First-principles data

At the r2SCAN level, SrPdO2 [No. 63] shows an average Bader volume of Sr of 17.6 Å3, an average Bader volume of Pd of 17.7 Å3 and an average Bader volume of O of 14.0 Å3.
At the r2SCAN level, BaAuAl2Si [No. 107] shows an average Bader volume of Ba of 24.7 Å3, an average Bader volume of Au of 33.9 Å3, an average Bader volume of Al of 10.7 Å3 and an average Bader volume of Si of 29.0 Å3.
According to r2SCAN, YRhZn [No. 63] has an average Bader volume of Y of 15.7 Å3, an average Bader volume of Rh of 24.4 Å3 and an average Bader volume of Zn of 16.2 Å3.
At the r2SCAN+rVV10 level, C15H26O3S [No. 1] shows an average Bader volume of C of 7.8 Å3, an average Bader volume of H of 6.3 Å3, an average Bader volume of O of 15.9 Å3 and an average Bader volume of S of 16.5 Å3.
According to r2SCAN, K3Ca2PtO6 [C2/m] has an average Bader volume of K of 17.8 Å3, an average Bader volume of Ca of 11.7 Å3, an average Bader volume of Pt of 12.7 Å3 and an average Bader volume of O of 14.5 Å3.
At the r2SCAN level, Sr2Ir3CuAs4 [P-4m2] shows an average Bader volume of Sr of 17.2 Å3, an average Bader volume of Ir of 22.1 Å3, an average Bader volume of Cu of 14.3 Å3 and an average Bader volume of As of 18.6 Å3.
At the r2SCAN+U level, La2CuRhO6 [No. 2] shows an average Bader volume of La of 17.6 Å3, an average Bader volume of Cu of 8.4 Å3, an average Bader volume of Rh of 10.6 Å3 and an average Bader volume of O of 11.5 Å3.
At the r2SCAN level, Cs6PoO6 [No. 148] shows an average Bader volume of Cs of 35.2 Å3, an average Bader volume of Po of 12.6 Å3 and an average Bader volume of O of 16.5 Å3.
At the r2SCAN level, ordered Pd2Sn0.5Si0.5 [No. 62] shows an average Bader volume of Pd of 16.8 Å3, an average Bader volume of Sn of 16.8 Å3 and an average Bader volume of Si of 10.2 Å3.
According to r2SCAN, YVIr2Sb2 [Pmn21] has an average Bader volume of Y of 14.8 Å3, an average Bader volume of V of 11.3 Å3, an average Bader volume of Ir of 24.9 Å3 and an average Bader volume of Sb of 24.4 Å3.
According to r2SCAN+rVV10, KScUSe5 [Cmcm] has an average Bader volume of K of 21.1 Å3, an average Bader volume of Sc of 10.7 Å3, an average Bader volume of U of 19.7 Å3 and an average Bader volume of Se of 32.0 Å3.
At the r2SCAN+rVV10 level, Mg(XeF2)2(AsF6)2 [Pbam] shows an average Bader volume of Mg of 4.6 Å3, an average Bader volume of As of 5.0 Å3, an average Bader volume of Xe of 32.1 Å3 and an average Bader volume of F of 14.7 Å3.
At the r2SCAN+U+rVV10 level, Rb2CrSnBr6 [No. 139] shows an average Bader volume of Rb of 32.0 Å3, an average Bader volume of Cr of 12.0 Å3, an average Bader volume of Sn of 21.2 Å3 and an average Bader volume of Br of 39.2 Å3.
At the r2SCAN level, K3NpV2S6 [No. 12] shows an average Bader volume of K of 20.4 Å3, an average Bader volume of Np of 19.2 Å3, an average Bader volume of V of 10.9 Å3 and an average Bader volume of S of 28.4 Å3.
At the r2SCAN level, AgGaSn [P4/nmm] shows an average Bader volume of Ag of 20.1 Å3, an average Bader volume of Ga of 17.4 Å3 and an average Bader volume of Sn of 24.9 Å3.
According to r2SCAN, VIr3In2 [No. 123] has an average Bader volume of V of 8.7 Å3, an average Bader volume of Ir of 19.3 Å3 and an average Bader volume of In of 14.1 Å3.
According to r2SCAN, thenardite-type cadmium orthosilicate has an average Bader volume of Cd of 14.7 Å3, an average Bader volume of Si of 2.8 Å3 and an average Bader volume of O of 13.8 Å3.
At the r2SCAN level, kappa-phase Hf9Mo4Ni shows an average Bader volume of Hf of 18.2 Å3, an average Bader volume of Mo of 22.2 Å3 and an average Bader volume of Ni of 21.6 Å3.
At the r2SCAN+U level, Ag3UI2F6 [No. 12] shows an average Bader volume of Ag of 23.5 Å3, an average Bader volume of U of 15.6 Å3, an average Bader volume of I of 41.3 Å3 and an average Bader volume of F of 16.3 Å3.
According to r2SCAN, Lu4Zr3O12 [P-1] has an average Bader volume of Lu of 11.7 Å3, an average Bader volume of Zr of 10.3 Å3 and an average Bader volume of O of 13.6 Å3.
At the r2SCAN level, CoNi4Zn [P4/mmm] shows an average Bader volume of Co of 10.5 Å3, an average Bader volume of Ni of 11.0 Å3 and an average Bader volume of Zn of 10.8 Å3.
According to r2SCAN, Y2MgZn16 [No. 160] has an average Bader volume of Y of 16.6 Å3, an average Bader volume of Mg of 6.0 Å3 and an average Bader volume of Zn of 16.2 Å3.
According to r2SCAN+rVV10, BaZnSb2 [I4/mmm] has an average Bader volume of Ba of 28.1 Å3, an average Bader volume of Zn of 16.9 Å3 and an average Bader volume of Sb of 37.0 Å3.
According to r2SCAN, Ni3FeTe4 [P-43m] has an average Bader volume of Ni of 14.9 Å3, an average Bader volume of Fe of 12.6 Å3 and an average Bader volume of Te of 31.0 Å3.
According to r2SCAN+rVV10, CsNaHgCl4 [No. 11] has an average Bader volume of Cs of 37.4 Å3, an average Bader volume of Na of 9.8 Å3, an average Bader volume of Hg of 24.4 Å3 and an average Bader volume of Cl of 34.5 Å3.
At the r2SCAN+rVV10 level, C8H10Cl3PTi [P-1] shows an average Bader volume of Ti of 9.0 Å3, an average Bader volume of C of 9.6 Å3, an average Bader volume of P of 22.4 Å3, an average Bader volume of H of 6.3 Å3 and an average Bader volume of Cl of 32.4 Å3.
At the r2SCAN level, CrPN3 [No. 38] shows an average Bader volume of Cr of 8.3 Å3, an average Bader volume of P of 3.5 Å3 and an average Bader volume of N of 15.5 Å3.
According to r2SCAN, SrAu6Zn [No. 123] has an average Bader volume of Sr of 18.2 Å3, an average Bader volume of Au of 22.8 Å3 and an average Bader volume of Zn of 11.1 Å3.
According to r2SCAN+U, delafossite CuCoO2 [No. 166] has an average Bader volume of Cu of 13.0 Å3, an average Bader volume of Co of 7.1 Å3 and an average Bader volume of O of 9.6 Å3.
At the r2SCAN level, Na2Mg(PO4)F [Pbcn] shows an average Bader volume of Na of 8.3 Å3, an average Bader volume of Mg of 4.6 Å3, an average Bader volume of P of 2.8 Å3, an average Bader volume of O of 16.6 Å3 and an average Bader volume of F of 13.0 Å3.
According to r2SCAN, Pd6Au3Zn [No. 11] has an average Bader volume of Pd of 15.4 Å3, an average Bader volume of Au of 17.3 Å3 and an average Bader volume of Zn of 11.0 Å3.
According to r2SCAN, Tl2Ti2O5 [C2/m] has an average Bader volume of Tl of 27.5 Å3, an average Bader volume of Ti of 7.7 Å3 and an average Bader volume of O of 15.1 Å3.